Calculated properties

At the DFT-r2SCAN level, the (11-20) surface of MoMnGaC in P-3m1 (5.9 Å film) shows a N(E) within ~0.2 eV of EF of 0.558 states/eV per atom, a spin polarization near the Fermi level of -8.87 % and a largest atomic spin magnetic moment of 3.122 μ_B. According to DFT-r2SCAN, Cu1 Fe1 O3 S1 Sr2 (1 0 0) in P4/nmm, no. 129 (7.7 Å film) has an average nearest-neighbor distance ⟨dNN⟩ of 2.141 Å, a slab thickness d between the centres of the outermost atoms of 6.567 Å and a shortest interatomic contact of 1.842 Å. According to HSEsol, Co1 Ga1 Ge1 Ru1 (1 1 0) in F-43m, no. 216 (10.4 Å film) has a work function of 4.97 eV. At the PET-MAD-S 1.6 (machine-learned potential) level, a neutral Sr vacancy in SrAuBi in F-43m (24-atom cell, from the pure elements) shows a defect formation enthalpy ΔHf of 3.30 eV. According to r2SCAN+rVV10, the (001) surface of MgZrRh in Pnma (12.2 Å film) (remark: doubtful: it includes the strain energy of another functional's geometry) has a surface energy γ of 2.14 J/m^2. According to DFT-PBEsol, Se_Cl in Ag2 Cl4 Zn1 in I-4, no. 82 (5% Se) has a total magnetization of the cell of 1 μ_B and a largest atomic spin magnetic moment of 0.296 μ_B. According to DFT-r2SCAN, the (010) surface of Ti5NbCo6 in Immm (9.7 Å film) has a surface energy γ of 2.94 J/m^2. According to AM05, Mo1 Nb4 W5 in P4/mmm, no. 123 has a N(E) within ~0.2 eV of EF of 0.506 states/eV per atom.